DFT results

We ran r²SCAN on eta-Mo3Mn3C and found that its calculated band gap is 0.00 eV.